First-principles data

[r2SCAN meta-GGA] calcium pyrotantalate (P2_1): ΔEf = -3.3 eV per atom
[perturbation theory (r²SCAN)] Pb3Zr2TiO9 (P3m1): electronic dielectric constant supplied to AMSET = 5.9
[HSE06 hybrid DFT] antimony telluride iodide (C2/m): theoretical direct gap Eg^dir = 1.51 eV
[PBEsol, from the optical spectrum] SrYPd4Ga2 (P-6m2), wavelength: 800, thickness: 10: intraband plasma energy ħω_p = 5.14 eV
[r2SCAN meta-GGA] cubic SrF2 (Fm-3m): theoretical energy band gap = 7.6 eV
[r²SCAN+rVV10] LiCaAs (Pnma): static dielectric constant ε0 = 16
[DFT (PBEsol)] CaLaPb (I4/mmm): net spin moment = 0.0 μ_B/atom
[r2SCAN meta-GGA] Ba3MgGa5 (R32): ΔEf = -0.5 eV per atom
[r2SCAN meta-GGA] Ba2ThMn2As4 (R-3m): ΔEf = -1.2 eV per atom
[r2SCAN meta-GGA] Ag2TaNbO6 (C2/m): theoretical energy band gap = 2.2 eV
[r2SCAN meta-GGA] Na20Sr6P3 (P-3): ΔEf = -0.3 eV per atom
[DFT (PBEsol)] Sr2Mg (I4/mmm): ωln = 11.1 meV, λ × mean-squared phonon energy = 37 meV²
[phonons alone in r²SCAN, at 300 K] ScTiB2C (R3m): electronic mean free path ℓ at T = 300 K calculated with r²SCAN = 10.8 nm
[r²SCAN, of the electrons alone, at long wavelengths] LuZrO3F (P2_1): RI = 2.009, Δn = 0.132
[DD-r²SCANH with spin-orbit coupling] matlockite-type lead fluoride iodide: difference between the lowest direct and fundamental band gaps (E_dir − Eg) in DD-r2SCANH = 0.00 eV
[HSE06 hybrid DFT] Li4ScF7 (F-43m): theoretical direct gap Eg^dir = 9.65 eV
[r²SCAN+rVV10] Pd5Tl3Se2 (I4/mmm): ΔEf = -0.3 eV per atom
[r²SCAN+rVV10] LaBi3As4 (Pm-3m): ΔEf = -0.4 eV per atom
[r²SCAN+rVV10] Ba2GaAlGe2 (P-6m2): ΔEf = -0.6 eV per atom
[r2SCAN meta-GGA] K2Bi2Ta2WO12 (Pc): ΔEf = -2.4 eV per atom
[DFT (PBEsol)] LiTi2Zn2Al (P4/mmm): net spin moment = 0.0 μ_B/atom
[HSE06 hybrid DFT] GaPN2 (Pc): ΔEf = -0.4 eV per atom
[r²SCAN+rVV10] NaInTe2 (I4/mcm) (remark: without LO-TO splitting): highest optical phonon frequency at Γ = 194 cm^-1
[r²SCAN+rVV10] lunar caustic (P2_1/m): density = 4.82 g cm⁻³, ΔE vs. competing phases = 39 meV per atom, E_coh = 3.60 eV per atom; vs experiment: AgNO3 (Pbca): density 4.355 g/cm³ (specific gravity relative to water)
[r²SCAN+rVV10] Cs2NiH6 (P-3m1): density = 3.73 g cm⁻³, ΔE vs. competing phases = 34 meV per atom, E_coh = 2.52 eV per atom
[DFT-LDA] HgTaS2 (P-6m2): V/N = 20 Å³/atom
[r2SCAN meta-GGA] SmPaN2 (R-3m): density = 10.89 g cm⁻³, ΔE vs. competing phases = 4 meV per atom, D(EF) = 0.49 per eV per atom
[r²SCAN+rVV10] SnBO2F (C2): V/N = 15 Å³/atom
[DFT (PBE)] Pd3AuH (Pm-3m): V/N = 13 Å³/atom
[r²SCAN, of the electrons alone, at long wavelengths] sodium trifluoroberyllate (C2/c): Δn = 0.006, RI = 1.352
[r2SCAN meta-GGA] Li2Ag3 (R-3m): ΔEf = -0.1 eV per atom
[r2SCAN meta-GGA] Zr2TiMoGa2 (Immm): V/N = 18 Å³/atom